Simulation summary

compound & case & theory & remark & ¹¹⁵In NMR quadrupolar coupling parameter C_Q [MHz] \\
\hline
a-InGaZnO4 (low density, 5.53 g/cc) & In atom (bonded to 5 O at 2.08 to 2.17 Å), melt-quench model no. 6, without defects & HSE06 on r2SCAN geometries & such values missed their lab check, which had only other elements; a learned potential made the glass; the sign means little, as η is near 1 & 135 \\